Simulation summary

We ran DFT-r2SCAN on the (110) surface of Sr2PdAg (Fm-3m) (13.2 Å film) and found that its mean distance to the nearest neighbour is 3.143 Å, its distance between the film's outermost nuclei is 11.05 Å and its shortest distance between two atoms is 3.010 Å.

When a Ni dopant on a Ta site (site 2 of 2) in 4Hb-TaSe2 (1 in 12) is calculated with DFT-PBEsol (remark: doubtful: it includes the strain energy of another functional's geometry), the substitution energy is 2.90 eV.

When the (11-20) surface of In3GaPAs3 (P3m1) (6.3 Å film) is calculated with HISS, the electron affinity is 4.09 eV.

When Sn substituting for As (9-fold site) in SrRh6As4 (P-6m2) (1 in 12) is calculated with DFT-r2SCAN, the substitution energy is 0.44 eV.

We ran DFT-HSE06 on tetragonal GaAg2SrS4(100) (I-42m) (13.5 Å film) and found that its calculated band gap is 0.00 eV.

When tetragonal AlGaFe (I4mm) is calculated with HSE12, the calculated smallest direct gap is 2.010 eV.

We ran DFT-PBEsol on Al substituting for V in MgV2P2O10 (C2/m) (1 in 6) and found that its net spin moment of the cell is 4 μB and its largest spin moment on one atom is 0.649 μB.

We ran DFT-r2SCAN on a Co dopant on a Pb site in pyrite-type PbO2 (Pa-3) (1 in 8) (remark: doubtful) and found that its net spin moment of the cell is 1.031 μB and its largest spin moment on one atom is 0.805 μB.

When monoclinic SnSr5Se6(010) (C2/m) (13.1 Å film) is calculated with SevenNet-0 (machine-learned potential), the surface energy is 0.53 J/m2.

When hexagonal AlCu3 (P6_3/mmc) is calculated with vdW-DF-C09, the volume is 12.1 Å³/atom.

We ran DFT-PBEsol on a (001) film of Hf4VC5 (about 11 Å thick ({100} on the underlying cubic axes), with B for the outermost C) and found that its work function is 4.90 eV.

We ran DFT-r2SCAN on Zr3Se4 (C2/m) and found that its lattice constant a is 14.44 Å, its lattice constant b is 3.692 Å, its lattice constant c is 6.737 Å, its density is 6.124 g/cm³, its mean distance to the nearest neighbour is 2.705 Å and its β of the conventional cell is 117.1 °.

When tetragonal GaAuSe2(101) (I-42m) (15.4 Å film) is calculated with r²SCAN+D3(BJ)-ATM+SOC (remark: doubtful: it includes the strain energy of another functional's geometry), the surface energy is 0.36 J/m2.

When orthorhombic HfAgScS4 (Imma) is calculated with PET-OMat-S (machine-learned potential), the energy of formation is -1.41 eV/atom.

We ran r²SCAN+SOC on the (110) surface of Ag4Zn (C2/m) (10.2 Å film) and found that its density of states within about 0.2 eV of the Fermi level is 0.308 states/eV per atom.

When an In dopant on a Zn site in tetragonal Zn2Hg2MgSe5 (I-4m2) (1 in 10) is calculated with r²SCAN+rVV10 (remark: doubtful: it includes the strain energy of another functional's geometry), the substitution energy is 0.86 eV.

We ran DFT-HSE06 on a Sn dopant on a P site (4-fold site) in monoclinic MgP4 (P2_1/c) (1 in 32) and found that its lattice constant a is 5.213 Å, its lattice constant b is 5.117 Å, its lattice constant c is 7.582 Å, its mean distance from the doped site to its 2 nearest neighbours is 2.514 Å and its change in volume per atom is 2.028 %.

When a neutral Ta-on-Ti antisite in Ti2TaB6 (P-31m) (54-atom cell, from the pure elements) is calculated with optB88-vdW (remark: doubtful: it includes the strain energy of another functional's geometry), the defect formation energy is 1.25 eV.

We ran SevenNet-l3i5 (machine-learned potential) on tetragonal CuAg3 (P4/mmm) and found that its volume is 16.6 Å³/atom.

We ran DFT (LDA) on Al substituting for Zn in CaZnGe (P63/mmc) (1 in 8) and found that its density of states within about 0.4 eV of the Fermi level is 0.318 states/eV per atom.

When the (001) surface of Mn5Co6Si (Immm) (5.9 Å film) is calculated with DFT-HSE06, the calculated band gap is 0.00 eV.

We ran DFT-r2SCAN on the (11-20) surface of RbHgBiBr6 (P312) (3.7 Å film) and found that its electron affinity is 3.48 eV.

We ran r²SCAN+SOC on a neutral Ti antisite on the Au site (next to 8 Au, 2 Ti and 2 Zr) in monoclinic Au6TiZr (C2/m) (32-atom cell) and found that its density of states within about 0.4 eV of the Fermi level is 0.670 states/eV per atom.

When a neutral Rh-on-La antisite in LaRhSn5 (P4/mmm) (28-atom cell) is calculated with SOGGA, the density of states within about 0.4 eV of the Fermi level is 0.458 states/eV per atom.

When cubic TiCs2F6(110) (Fm-3m) (12.7 Å film) is calculated with DFT-PBEsol, the ionization energy is 8.25 eV.

We ran DFT-HSE06 on monoclinic Ni3FeP2(110) (C2/c) (13.5 Å film) and found that its calculated band gap is 0.00 eV.

When Li substituting for Sc in thortveitite (Sc2Si2O7) (C2/m) (1 in 8) is calculated with r²SCAN+rVV10, the net spin moment of the cell is 2 μB and the largest spin moment on one atom is 0.535 μB.

When a slab cut parallel to the (100) plane of In4Cu2Au (about 11 Å thick (on the ordered crystal's own axes)) is calculated with DFT-r2SCAN, the work function is 4.27 eV.

When a neutral Ir monovacancy in tetragonal Ir2CaSiGe (I4mm) (25-atom cell) is calculated with vdW-DF-cx, the density of states within about 0.4 eV of the Fermi level is 0.340 states/eV per atom.

When tetragonal SnVTi2(110) (P4/mmm) (11.7 Å film) is calculated with DFT-PBEsol, the calculated band gap is 0.00 eV.

When monoclinic In2Ga6As2Bi3Sb3 (C2) is calculated with PET-OMAD-S (machine-learned potential), the volume is 29.5 Å³/atom.

We ran DFT-PBEsol on a Cd dopant on a Mg site (20-fold site) in monoclinic Ni3Mg (C2/m) (1 in 9) and found that its substitution energy is 0.77 eV.